Formula, Space group, Case, Theory, Remark, Result
IrSc6Te2, "P31m, No. 157", "cobalt-for-iridium substitution, site fraction 1/6", DFT-HSE06, -, density of states N(E) averaged over approximately EF ± 0.4 eV 0.750 states/eV per atom
ZnCoZr, "P31m, No. 157", -, DFT-r2SCAN, -, cell length a 6.861 angstrom; c lattice constant 3.348 angstrom
Sc2TeSe, "P63/mmc, No. 194", "iodine-for-tellurium substitution, site fraction 1/8", DFT (LDA), -, density of states N(E) averaged over approximately EF ± 0.4 eV 0.515 states/eV per atom
Zr4HfN, "P-1, No. 2", "(110)-oriented surface, 11.1 Å thick film", rev-vdW-DF2, -, electron work function 3.68 eV
CrMo3, "P4/mmm, No. 123", "niobium-for-molybdenum substitution (14-fold site), site fraction 1/24", r2SCAN+SOC, -, ΔE_sub -0.31 eV
Zn2IrSr, "R-3m, No. 166", -, DFT (LDA), doubtful: it includes the strain energy of another functional's geometry, formation energy per atom -0.25 eV atom⁻¹
Ni4AuIn, F-43m, -, rVV10, not the ground state; doubtful, density of states N(E) averaged over approximately EF ± 0.4 eV 1.172 states/eV per atom
Ga2Pd4ScMg, "P4/mmm, No. 123", "cobalt-for-palladium substitution, site fraction 1/16", r2SCAN+rVV10, doubtful: it includes the strain energy of another functional's geometry, ΔE_sub 1.17 eV
ZnCdS2, "I-4m2, No. 119", "indium-for-zinc substitution, site fraction 1/8", r2SCAN+rVV10, -, ΔE_sub 1.33 eV
body-centered cubic gold, -, "substitutional cobalt, site fraction 1/32", DFT-PBEsol, -, ΔE_sub 1.02 eV
LaAuZnAs2, P3m1, "In substituting for Zn, 1 in 9", DFT-r2SCAN, doubtful, density of states N(E) averaged over approximately EF ± 0.4 eV 0.180 states/eV per atom
ScSi2NbO8, "I-4, No. 82", "gallium-for-silicon substitution (site 2 of 2), site fraction 1/4", rev-vdW-DF2, -, calculated largest spacing between adjacent energy levels near the Fermi level 3.027 eV; calculated HOMO-LUMO energy gap ΔEHL 0.000 eV
AuCsC2, "P4/mmm, No. 123", -, DFT-HSE06, -, cell length a 4.843 angstrom; c lattice constant 5.206 angstrom; crystal density 4.812 g/cm³; mean nearest-neighbour distance 1.984 angstrom; shortest interatomic contact 1.235 angstrom
VIrGa, -, "(10-10) film, about 12 Å thick (on the ordered crystal's own axes), with In for the outermost Ga", DFT-HSE06, -, electron work function 4.41 eV
L21 InAu2Er, -, -, vdW-DF-cx+U, -, net magnetization 0.75 μB/atom
In6NP3As2, "Cm, No. 8", "neutral phosphorus vacancy defect (site 2 of 3), 36-atom cell, μi = μi(pure element)", DFT-PBEsol, doubtful, E_form 1.70 eV
NbHf3CN2, "Imm2, No. 44", "(010)-oriented surface, 6.8 Å thick film", DFT-HSE06, -, calculated band-gap energy 0.00 eV
VNb2CN2, "P3m1, No. 156", "neutral vanadium vacancy defect (next to 6 N), 48-site supercell", PBEsol+DMFT, -, largest long-lived d-shell local moment in the paramagnetic state 0.720 μ_B; largest instantaneous d-shell moment m_inst 1.830 μ_B
Zn3Ni2PtZr3, "P-62m, No. 189", "(10-10)-oriented surface, 12.0 Å thick film", DFT-PBEsol, -, calculated band-gap energy 0.00 eV
NbZr6C7, "R-3m, No. 166", "manganese-for-zirconium substitution (site 1 of 3), site fraction 1/18", DFT-HSE06, doubtful: the cell isn't fully relaxed, ΔE_sub 4.24 eV
CdCu2GeTe4, "I-42m, No. 121", "palladium-for-cadmium substitution, site fraction 1/4", DFT-r2SCAN, -, ΔE_sub 0.78 eV
ZnTi2Zr3, -, "(110) film, thickness ≈ 9 Å, V substituted for the outermost Ti", HSE12s, -, calculated band-gap energy 0.00 eV
Zn2CdMgO4, "Cmmm, No. 65", "neutral magnesium-on-cadmium antisite defect, 32-site supercell", DFT-r2SCAN, -, mean outward relaxation of the nearest neighbours around the defect -0.122 angstrom; maximum host-atom displacement 0.130 angstrom
wurtzite beryllium oxide, -, "cobalt-for-beryllium substitution, site fraction 1/36", r2SCAN+rVV10, -, net magnetic moment of the simulation cell (spin only) 3 μ_B; max. atomic spin moment ms 2.415 μ_B